DFT results

fluorine-functionalized amorphous SiO2 at a coverage of 4.1 F/nm², reaction F* + RuO4 → RuO4F* (bound by one of its O in the place of that F), at a gas pressure of 10 Pa, in a 1.45 nm² simulation cell | transition-state theory on r2SCAN+rVV10 (remark: this method missed its lab check on sticking probabilities; one patch of a glass that a learned potential made; the product can fall back, so it assumes a further step that takes 1 s; the product is barely a minimum; the saddle may be that of another motion; the slab has a lower form; with estimated vibrations) | common logarithm of the net per-site reaction rate in s⁻¹ at 150 °C, competition from other reactions ignored -25.0 | common logarithm of the net per-site reaction rate in s⁻¹ at 250 °C, competition from other reactions ignored -22.7 | common logarithm of the net per-site reaction rate in s⁻¹ at 350 °C, competition from other reactions ignored -21.0 | common logarithm of the net per-site reaction rate in s⁻¹ at 450 °C, competition from other reactions ignored -19.8